Simulation summary

Compound	Space group	System	Functional	Result
Ir	Fm-3m	step along [010] on the (100) surface, unreconstructed, one layer high, from the vicinal (301) surface with terraces 5.8 Å wide	GGA-PBEsol	step relaxation energy per period (unrelaxed minus relaxed) 125 meV; number of missing neighbors within 3.25 Å per step period, in excess of those of the terraces 2; repeat distance along the step 3.84 Å; height difference between adjacent terraces 1.92 Å
Ru (ruthenium metal)	P6_3/mmc, no. 194	densely packed steps that alternate between A and B on the (0001) facet, unreconstructed, one layer high, from the vicinal (01-19) surface with terraces 10.5 Å wide, mean of two alternating steps	GGA-PBEsol	step relaxation energy per period (unrelaxed minus relaxed) 113 meV; number of missing neighbors within 3.15 Å per step period, in excess of those of the terraces 2; repeat distance along the step 2.69 Å; height difference between adjacent terraces 2.12 Å